Calculated properties

bare Ru(0001), Ru atom (bonded to H and 6 C, and to 3 Ru of the surface) of intact adsorbed RuCp2, coverage 0.99 per nm²
functional: r2SCAN+rVV10
remark: partly dissociated, with a bond stretched by over 18%
bond distance R(Ru–H): 1.90 Å
minimum bond distance r_min(Ru–C): 2.22 Å
maximum bond distance r_max(Ru–C): 2.40 Å
shortest bond length Ru-Ru (to the surface): 2.61 Å
longest bond length Ru-Ru (to the surface): 2.62 Å
Δz above the uppermost heavy atom of the adsorbate-free surface: 2.1 Å